First-principles data

## N3Nb2Ta in Cmcm, ordered, space group Cmcm, 56% unlike pairs
MACE-MPA-0 (machine-learned potential) results
ΔE relative to the Amm2 configuration: -1.296 meV/atom